Ge2Te3I4 (space group C2/m) by r2SCAN+D4 -> magnetization M 0.0 μB/atom
Al4CrO5(OH)5 (space group Pnma) by r2SCAN+rVV10 (remark: the magnetic order is undecided) -> magnetization M 0.0 μB/atom